Computed values

W in Im-3m, interstitial F at the ⟨100⟩ edge dislocation, Burgers vector ⟨100⟩, line along ⟨011⟩, glide plane (011), one defect per 8.9 Å of line by PBEsol => distance from F to its nearest atom (in the bulk) 2.01 Å, Löwdin charge of F (in the bulk) -0.27 e
cubic Cu in No. 225, interstitial fluorine atom at the 1/2⟨110⟩ edge dislocation, b = 1/2⟨110⟩, line direction ⟨112⟩, slip plane (111), defect spacing of 8.7 Å along the line by PBEsol => distance from F to its nearest atom (at the core) 1.99 Å, Löwdin charge of F (at the core) -0.64 e, distance of its best site from the core's centre 4.4 Å, excess Voronoi volume of its best site in the clean core 2.6 %
cubic Rh in No. 225, interstitial F at the 60° dislocation with Burgers vector b = 1/2⟨110⟩, b = 1/2⟨110⟩, line direction ⟨110⟩, slip plane (111), defect spacing of 8.0 Å along the line by PBEsol => distance from F to its nearest atom (at the core) 1.99 Å, Löwdin charge of F (at the core) -0.46 e, distance of its best site from the core's centre 4.1 Å, excess Voronoi volume of its best site in the clean core 5.1 %
cubic Si in No. 227, F_i at the interstitial-type Frank partial, Burgers vector 1/3⟨111⟩, line along ⟨110⟩, fault plane (111), core structure: 5/7 ring, with every atom fourfold, one defect per 15.4 Å of line by r2SCAN => distance from F to its nearest atom (in the bulk, charge +1) 1.75 Å, Löwdin charge of F (in the bulk, charge +1) -0.41 e
hexagonal GaN in No. 186, F_i at the ⟨c⟩ screw threading dislocation core, b = [0001], line direction [0001], lowest-energy core found, one defect every 10.4 Å along the line by r2SCAN => distance from F to its nearest atom (at the core, charge +1) 1.82 Å, Löwdin charge of F (at the core, charge +1) -0.40 e, distance of its best site from the core's centre (charge +1) 0.6 Å, excess Voronoi volume of its best site in the clean core (charge +1) 1.4 %
cubic Al in No. 225, interstitial fluorine atom at the 1/2⟨110⟩ edge dislocation, b = 1/2⟨110⟩, line direction ⟨112⟩, slip plane (111), defect spacing of 9.8 Å along the line by PBEsol => distance from F to its nearest atom (in the bulk) 2.02 Å, Löwdin charge of F (in the bulk) -0.38 e